Calculated properties

According to hybrid DFT (HSE06), In on Ge's site next to In on Ge's site in diamond-cubic Ge (space group Fd-3m) has a total magnetization for charge state q = 0 of 0 μ_B, a total magnetization for charge state q = -1 of 1 μ_B and a total magnetization for charge state q = -2 of 0 μ_B.
At the hybrid DFT (HSE06) level, the Sb–vacancy complex (Sb_Si–V_Si) in zinc-blende SiGe (space group F-43m) (chemically ordered alloy) (remark: Sb_Si–v_Si(0) can rearrange into a lower defect; Sb_Si–v_Si can rearrange into a lower defect; another spin is within 0.1 eV) shows a total magnetization for charge state q = 0 of 1 μ_B.
At the hybrid DFT (HSE06) level, the F–vacancy complex (F_O–V_Si) in alpha-quartz silica (remark: F_O–v_Si(-3) may not be converged) shows a total magnetization for charge state q = -3 of 0 μ_B.
According to hybrid DFT (HSE06), the La–Ti complex (La_Zr–Ti_Hf) in HZO (space group Pc) (chemically ordered alloy) (remark: the host may rearrange around La_Zr–Ti_Hf(+1)) has a total magnetization for charge state q = +1 of 2 μ_B.
According to hybrid DFT (HSE06), the W–vacancy complex (W_In–V_In) in bixbyite indium oxide (space group Ia-3) (remark: the host may rearrange around W_In–v_In(+3)) has a total magnetization for charge state q = +3 of 1 μ_B.
At the hybrid DFT (HSE06) level, the N–Nb complex (N_O–Nb_Zr) in monoclinic zirconia (space group P21/c) (remark: N_O–Nb_Zr(+6) may not be converged) shows a total magnetization for charge state q = +6 of 0 μ_B.
According to hybrid DFT (HSE06), the Si–vacancy complex (Si_In–V_Ga) in CuAu-I ordered InGaAs2 (space group P-4m2) (chemically ordered alloy) (remark: Si_In–v_Ga can rearrange into a lower defect) has a total magnetization for charge state q = -1 of 1 μ_B and a total magnetization for charge state q = -2 of 0 μ_B.
At the hybrid DFT (HSE06) level, the Ge–Hf complex (Ge_Y–Hf_Y) in bixbyite yttrium oxide shows a total magnetization for charge state q = +2 of 0 μ_B, a total magnetization for charge state q = 0 of 0 μ_B, a total magnetization for charge state q = -1 of 1 μ_B and a total magnetization for charge state q = -2 of 0 μ_B.
At the hybrid DFT (HSE06) level, the N–Zn complex (N_O–Zn_Ga) in IGZO (space group P2/m) (chemically ordered alloy) (remark: the host may rearrange around N_O–Zn_Ga(+4); N_O–Zn_Ga(+4) may not be converged) shows a total magnetization for charge state q = +4 of 0 μ_B.
At the hybrid DFT (HSE06) level, the Ge–C complex (Ge_C–C_i) in diamond (carbon) shows a total magnetization for charge state q = +1 of 1 μ_B and a total magnetization for charge state q = -1 of 1 μ_B.
At the hybrid DFT (HSE06) level, a vacancy of Cu next to interstitial H in Cu2O (space group Pn-3m) shows a total magnetization for charge state q = 0 of 0 μ_B.
According to hybrid DFT (HSE06), N on O's site next to Si on Al's site in rhombohedral LaAlO3 (space group R-3c) has a total magnetization for charge state q = +4 of 0 μ_B, a total magnetization for charge state q = +1 of 1 μ_B and a total magnetization for charge state q = 0 of 0 μ_B.
At the hybrid DFT (HSE06) level, the In–vacancy complex (In_Ga–V_Ga) in wurtzite gallium nitride (remark: In_Ga–v_Ga(+1) can rearrange into a lower defect; In_Ga–v_Ga can rearrange into a lower defect; another spin is within 0.1 eV) shows a total magnetization for charge state q = +1 of 0 μ_B.
According to hybrid DFT (HSE06), the Si–Ti complex (Si_C–Ti_Si) in 4H-silicon carbide (remark: another spin is within 0.1 eV) has a total magnetization for charge state q = +3 of 1 μ_B.
According to hybrid DFT (HSE06), the In–Cu complex (In_Si–Cu_i) in c-silicon has a total magnetization for charge state q = 0 of 0 μ_B.
At the hybrid DFT (HSE06) level, the Mg–Si complex (Mg_Sc–Si_Sc) in C-type scandium oxide shows a total magnetization for charge state q = +2 of 2 μ_B, a total magnetization for charge state q = +1 of 1 μ_B, a total magnetization for charge state q = 0 of 0 μ_B and a total magnetization for charge state q = -2 of 0 μ_B.